According to DFT-r2SCAN, AgAs4Ca2Ni3 in P-4m2, no. 115 has a CIE 1976 lightness of 70, an a* (CIELAB colour) of 16, a CIELAB b* of 13 and a C* of 20.